Simulation summary

Al₃Cu₂Ru (P4/mmm, #123) by AM05 -> density of states within about 0.2 eV of the Fermi level 0.197 states/eV per atom